TASK gives oxygen vacancy with incorporated nitrogen near the interface between amorphous HfO2 and the amorphous InGa3Zn2O8 beneath it (within non-crystalline InGa3Zn2O8, 1.4 Å from interface no. 1) (remark: one site in one model; a metastable level in HSE06; the same calculation in HSE06 missed its lab check) an E(0/-1) − E_V, with E_V of amorphous InGa3Zn2O8 of 1.08 eV. HISS predicts that interstitial O near the interface of amorphous Al2O3 on amorphous InGa3Zn2O8 (0.2 Å into the amorphous Al2O3 from interface 1, bonded to 1 Ga + 1 O at charge +1, bonded to 2 Ga + 1 Zn at charge -2) (remark: one site in one model; its depth differs with its charge; the same calculation in HSE06 missed its lab check) has an E(0/-2) − E_V, with E_V of amorphous InGa3Zn2O8 of 2.79 eV.